Computed values

| compound | space group | method | constant-volume specific heat (Cv, 298 K) [J/(g K)] |
|---|---|---|---|
| tetragonal sodium tetrathiophosphate | P-42_1c | r2SCAN | 0.778 |
| TiSi2O6 | C2/c | r2SCAN | 0.704 |
| Gd3SbO3 | C2/m | r2SCAN | 0.240 |
| K2AuSb | Cmcm | r2SCAN+rVV10 | 0.246 |
| BaErAgS3 | C2/m | r2SCAN | 0.278 |
| Na2PdSe2 | Cmc2_1 | r2SCAN | 0.385 |
| BiMnSe2I | C2/m | r2SCAN+rVV10 | 0.221 |
| Ba2FeInO5 | Cmc21 | r2SCAN+U | 0.361 |
| Be2GeSiN4 | I-4 | r2SCAN | 0.616 |
| MgBeSe2 | I-42d | r2SCAN | 0.451 |
| Ba2CaBi2 | Cmc2_1 | r2SCAN+rVV10 | 0.167 |
| CsY(SeO3)Cl2 | P2_1/c | r2SCAN+rVV10 | 0.402 |
| SrMgCr(PO4)2 | P-1 | r2SCAN+U | 0.619 |
| GaVO4 | C2/m | r2SCAN | 0.588 |
| Ba3CrHf2O9 | C2/m | r2SCAN+U | 0.318 |
| caesium hydroxide | Pnma | r2SCAN | 0.362 |
| InGa2Sb3 | Cc | r2SCAN+rVV10 | 0.231 |
| FeBO3 | Pnma | r2SCAN+U | 0.680 |
| Ba2CaCuCr2F14 | C2/c | r2SCAN+U | 0.564 |
| MnB4O7 | Cmcm | r2SCAN+U | 0.721 |
| Sr2VN3 | C2/c | r2SCAN | 0.437 |
| Mg3Ta6O11 | P-3m1 | r2SCAN | 0.288 |
| Sr3GeO5 | P4/ncc | r2SCAN | 0.444 |
| In2Ga3As3S3 | Pmm2 | r2SCAN+rVV10 | 0.332 |